crystal; case; functional; remark; ΔE_FS of a substitutional solute, bulk MoSi2 site to MoSi2 fracture surface (negative if bound) [eV]
Cu substituting for Mo at the coincidence interface of tetragonal MoSi2(110) with N-terminated TiN(111); one solute atom per 0.71 nm², matched at 4:9 surface cells, rotated by 0.1°, TiN strained by 0.9% and 0.6%; r2SCAN; "not checked against measurements; an idealized interface, with no sites tried inside the TiN; the fracture surfaces are metastable"; -4.12